Simulation summary

ScHf4S8 (R-3m) by r2SCAN -> shear modulus 48.0 GPa, Young's modulus 117 GPa, Poisson ratio 0.22, density 6.23 g/cm³, hydrostatic bulk modulus 67.0 GPa, universal anisotropy index 0.59
tetragonal NbPd9Bi2 intermetallic (P4/mmm, #123) by r2SCAN -> nearest neighbours (Nb–Pd) 2.74 Å, nearest neighbours (Pd–Pd) 2.74 Å, nearest neighbours (Pd–Bi) 2.84 Å
Ba4GeAs4 (P42/nmc) by r2SCAN+rVV10 -> bulk over shear modulus 1.92, longitudinal sound speed 3.65 km/s, transverse sound speed 2.03 km/s, mean sound speed 2.26 km/s, Debye temperature 208 K, minimum lattice thermal conductivity 0.41 W/(m K)
monoclinic La4Co2Sn5 intermetallic (C2/m, #12) by r2SCAN -> log moment slope with log volume 0.82, hydrostatic bulk modulus 59.8 GPa
Ba2CaWO6 (R-3) by r2SCAN shifted to the HSE06 gap -> refractive index at long wavelengths 2.05, electronic permittivity 4.20, refractive index at 589 nm 2.10, birefringence at long wavelengths 0.007, birefringence at 589 nm 0.007, Abbe number 28
orthorhombic CeZr2F11 (cerium zirconium fluoride) (Ibam, #72) by HSE06 -> computed least direct gap 4.26 eV
monoclinic Li2PbO3 (lithium metaplumbate) (C2/c, #15) by r2SCAN -> mean Bader charge (Li) 0.91 e, mean Bader charge (Pb) 2.09 e, mean Bader charge (O) -1.30 e
rhombohedral C9H27Ge4 (R-3, #148) by r2SCAN+rVV10 -> electron mass (in the ab plane) 0.89 m_e, electron mass (along c) 0.87 m_e
trigonal CaIn6Sn2 intermetallic (P-3m1, #164) by r2SCAN -> formation energy -0.14 eV per atom
monoclinic Cs2Np2PuTe6 (cesium neptunium plutonium telluride) (C2/m, #12) by r2SCAN+rVV10 -> site moments (Np) 3.70 μB, site moments (Pu) 4.75 μB
monoclinic Na3BiSiO7C (P2_1/m, #11) by r2SCAN -> electrons per atom (filled shells, C 2p) 1.4, band centre from the valence band top (filled shells, C 2p) -6.57 eV, electrons per atom (filled shells, O 2p) 5.0, band centre from the valence band top (filled shells, O 2p) -3.26 eV
KTl2Cl3 (Immm) by r2SCAN+rVV10 -> electrons per atom (filled shells, K 3p) 6.0, band centre from the valence band top (filled shells, K 3p) -12.23 eV, electrons per atom (filled shells, Tl 6s) 1.9, band centre from the valence band top (filled shells, Tl 6s) -3.37 eV, electrons per atom (filled shells, Tl 6p) 0.8, electrons per atom (filled shells, Cl 3p) 5.6
orthorhombic NbPdPt6 intermetallic (Fmmm, #69) by r2SCAN -> quadrupole coupling size (Pd) 129 MHz, highest NQR line (Pd) 38.0 MHz
tetragonal Hg2Cd2ZnSe5 (mercury cadmium zinc selenide) (I-4m2, #119) by r2SCAN+rVV10 -> elastic constant (C11) 79.2 GPa, elastic constant (C12) 32.5 GPa, elastic constant (C13) 50.1 GPa, elastic constant (C33) 70.1 GPa, elastic constant (C44) 21.8 GPa, elastic constant (C66) 8.8 GPa
orthorhombic DyTmAg2Se4 (dysprosium thulium silver selenide) (Cmm2, #35) by r2SCAN shifted to the HSE06 gap (remark: 4f levels left out) -> computed onset above band gap 0.53 eV, onset of direct absorption at 10 per μm 3.07 eV, direct absorption at 589 nm 0.0084 per μm, efficiency of an ideal solar cell 0.5 μm thick by direct absorption 11.1 %
orthorhombic SrPtAl4 intermetallic (Cmcm, #63) by r2SCAN -> states at Fermi level with spin-orbit coupling 0.28 per eV per atom